DFT results

When undoped CdSnO3 (ilmenite, R-3) is measured, the band gap is 3.07 eV. We ran DD-RSH-CAM on a Si dopant on a Sn site (SiSn) in ilmenite CdSnO₃ (R3̄) (1 out of 8) and found that its calculated largest Eg near the Fermi energy is 3.966 eV and its calculated HOMO-LUMO energy gap ΔEHL is 3.966 eV.
When a Bi dopant on a Sn site (BiSn) in ZnAl₂SnN₄ (Pm) (1 out of 4) is calculated with revM11 (remark: doubtful), the calculated largest Eg near the Fermi energy is 5.799 eV.